PBEsol predicts that Al2O3: α-Al2O3 with 1 F and 2 O added, in charge state −1, structure ab111d has a total energy change from the initial state of 0.00 eV.

r2SCAN meta-GGA predicts that VMoOsRh [P2/m, monoclinic] (remark: the magnetic order is undecided) has a largest atomic magnetic moment of 0.24 Bohr magnetons, a μ_0M of 0.00 T, a magnitude of the spin polarisation P at the Fermi energy of 0.0 % and a min(E_non-FM) − E_FM of -2 meV per magnetic atom.

r2SCAN meta-GGA predicts that a La2Ru2Al3(1 1 0) slab [I213, cubic] has a surface energy of 0.60 J/m².

DFT (PBE) predicts that a CaPb3(1 1 1) slab [Pm-3m, cubic] has a vacuum work function of 3.54 eV.